DFT results

| compound | system | functional | remark | result |
|---|---|---|---|---|
| HfO2(-111) (monoclinic, hydroxylated, 2.3 terminal OH nm⁻² + 2.3 bridging OH nm⁻²) | C atom (in C9H21O3Ti; bonded to 3 H and C; one of 6 alike) of the adsorbed product of the step O-H* + Ti(OiPr)4 → O-Ti(OiPr)3* + iPrOH, adsorbed at an areal density of 0.76/nm² | HSE06 ΔSCF on r²SCAN+rVV10 geometries | not checked against measurements; the product may have lower forms | core-level C 1s binding-energy shift (relative to C bonded to 3 H and C in gaseous Ti(OiPr)4) -0.35 eV |
| a 3-atom Ru cluster on α-cristobalite SiO2(101) with 4.9 NH2 per nm² | lowest form found, unreacted with the surface | PBEsol | the same calculation in r2SCAN+rVV10 missed its lab check; may include a change of the surface itself; an atom lies within the surface; includes the cost of raising sunken adatoms to the surface; rests on an intact structure that is metastable against reacting with the surface; the surface is metastable, as it has a lower form | energy released per atom when isolated adatoms aggregate into the cluster (positive if exothermic) 0.80 eV; energy to remove one atom from the cluster as an isolated adatom 1.63 eV |